{"compound": "Cr4MoW3N8", "space_group": "P-3m1", "method": "DFT-r2SCAN", "remark": "doubtful: the cell and its end members may not have kept one structure", "energy relative to the composition-weighted average of CrMoN2 and CrWN2 in their P-3m1 forms [meV/atom]": -1.862}